Calculated properties

Q: What does r²SCAN+rVV10 give for FeGaN2 (I-42d)?
A: The largest local moment is 3.36 Bohr magnetons, the J<sub>s</sub> is 0.00 T and the ferromagnetic stabilization energy relative to the lowest competing magnetic order is -565 meV per magnetic atom.

Q: What does r²SCAN+U give for Ni(ClO<sub>4</sub>)Cl (#15)?
A: The largest local moment is 1.71 Bohr magnetons, the J<sub>s</sub> is 0.00 T and the ferromagnetic stabilization energy relative to the lowest competing magnetic order is -1 meV per magnetic atom.